Calculated properties

compound	space group	system	functional	lowest optical phonon frequency at Γ (imaginary shown as negative) [1/cm]
ordered In0.25Ga0.75As	Pmm2, no. 25	(010)-plane biaxial strain: -1%	HISS	65.20